{"compound": "thallium hafnium tin selenide Tl2HfSnSe4", "space_group": "C2/c, no. 15", "method": "DFT-HSE06", "computed band gap E_g [eV]": 1.0}
{"compound": "calcium rhodium silicide Ca2RhSi2", "space_group": "C2/m, no. 12", "method": "DFT-r2SCAN", "net magnetic moment μ [Bohr magnetons per atom]": 0.0}
{"compound": "perovskite RbCoF3", "method": "PBEsol+U+V (U and V by linear response)", "highest PBEsol+U+V on-site magnetic moment [μB]": 2.63}
{"compound": "scandium aluminum silicide Sc2AlSi2", "space_group": "Immm, no. 71", "method": "DFT-r2SCAN", "computed band gap E_g [eV]": 0.0}